First-principles data

Compound  System  Method  Remark  XPS chemical shift ΔE_b of the Zn 2p level relative to its mean in the defect-free film [eV]
InGaZnO₄ quenched into the amorphous state at 270 K ps⁻¹  Zn atom (with a share of the trapped electrons; neighbours O at 1.99, 2.12 and 2.15 Å; nearest metal Zn at 2.50 Å; 1.81 Å from the defect) at an O vacancy holding one H (charge -1; as H on metal; the missing O was bonded to 1 In, 1 Ga and 2 Zn; nearest metals Zn at 1.7 Å, Zn at 1.8 Å, Ga at 1.8 Å, In at 2.6 Å and Zn at 3.3 Å)  r²SCAN ΔSCF  not checked against measurements; a learned potential made the glass; it may ionize in a larger cell; metals trap two of the electrons, and in HSE06 such forms are almost never as stable as charge +1; without the cell's charged background, about 0.2 eV higher per unit of positive charge  -0.12